Calculated properties

At the PBEsol level, H at an interstitial site ($\mathrm{H_{i}}$) in diamond cubic Si [#227] (lowest-energy structure on the migration pathway) (remark: the same calculation in r2SCAN missed its lab check) shows a lowest eigenvalue of the elastic dipole tensor in charge state -1, with the Fermi level at the VBM (positive for lattice expansion) of -1.7 eV, an intermediate principal component of the defect elastic dipole in charge state -1, Fermi energy at the valence-band maximum, positive for a defect that expands the host of 0.1 eV and a P$_{max}$(q = -1, E$_{F}$ = E$_{VBM}$), largest eigenvalue of the elastic dipole tensor (positive = expansion) of 0.1 eV. According to ωB97M-V/C-PCM//B3LYP-D4, the aqueous cleavage of the Si-O bond of Si(OH)3-OSiH3 (a cluster model of SiO2) by water (helped by acetic acid) (explicit solvation by 3 further H2O, 1 mol dm⁻³ etchant, by an associative mechanism) (remark: this method missed its lab check; in ωB97M-V/SMD it lies below a neighboring minimum, so is no barrier from that side) has a Gibbs free energy of TS3 (H transfer) relative to the separated reactants at 25 °C of 76.5 kJ/mol. At the r2SCAN level, a Ga atom (bonded to 3 O and 1 H; to 4 O without the defect; 1.72 Å from the defect) at an O vacancy holding one H (charge +1; as H on metal; the missing O was bonded to 1 In and 2 Ga; nearest metals Ga at 1.8 Å, Ga at 1.8 Å, In at 2.2 Å, Zn at 3.4 Å and In at 3.4 Å) in low-density a-InGaZnO$_{4}$ (ρ = 5.53 g/cm³) (remark: not checked against measurements; a learned potential made the glass; without the cell's charged background, about 0.2 eV higher per unit of positive charge; with the core hole its sign may differ) shows a Ga 1s XPS binding energy shift (initial-state approximation) referenced to the mean of all Ga sites in the defect-free film of 0.40 eV and an initial-state Ga 1s core-level binding energy shift relative to the same atom in the defect-free structure of 0.77 eV. At the B2GP-PLYP-D3(BJ)//ωB97X-D3(BJ) level, the gas-phase electron-impact ion-pair formation N$_{2}$F$_{4}$ + e⁻ → NF$_{2}$⁺ + NF$_{2}$⁻ + e⁻ (parent molecule: tetrafluorohydrazine) (remark: not checked against measurements) shows a 0 K thermochemical threshold energy of 11.28 eV. According to rev-vdW-DF2, *CCHCCHO + *O → *CCHCCO + *OH on Ru(10$\bar{1}$1) (remark: this method missed its lab check) has an activation energy relative to the separately adsorbed reactants of 1.83 eV. At the r2SCAN-D4//ωB97X-D3(BJ) level, the gas-phase ion-pair formation e⁻ + Sn(iPr)(NMe2) → Sn(NMe2)⁺ + iPr⁻ + e⁻ (remark: not checked against measurements) shows a 0 K thermochemical threshold energy of 8.64 eV. According to r2SCAN, an O atom (of a hydroxyl; neighbours In at 2.20 Å (which has 6 O), In at 2.27 Å (6 O), In at 2.37 Å (5 O); H at 0.977 Å; 0.98 Å from the defect) at interstitial H (charge +1; as a hydroxyl; nearest metals In at 2.5 Å, In at 2.7 Å, In at 2.7 Å, In at 2.9 Å and In at 3.2 Å) in amorphous In-Ga oxide (In:Ga = 3:1) (remark: such values missed their lab check; a learned potential made the glass) has a NQCC C_Q for ¹⁷O of -5.78 MHz and an EFG asymmetry parameter η of 0.54. At the r2SCAN ΔSCF on r2SCAN+rVV10 geometries level, a surface Si atom (bonded to 4 Ni and Si, and to O of the adsorbate; level with the adsorbate-free surface's top heavy atom) beside intact adsorbed W(CO)6 on bare NiSi(010), in the setting Pnma, whose b is the shortest axis (coverage 0.89 per nm²) (remark: its lab check passed, but had no case like this; the thin slab distorts; the surface is metastable, as it has a lower form; a bond of the surface opens) shows a Si 2p3/2 BE (vs. E$_{F}$, one-point calibration to experiment) of 99.92 eV, a ΔBE(Si 2p3/2) vs. the substrate peak of 0.35 eV, a Si 2p3/2 core-level shift excluding final-state screening, relative to the same line of the substrate of 0.26 eV and a Si 2p3/2 final-state shift vs. the substrate line of 0.09 eV.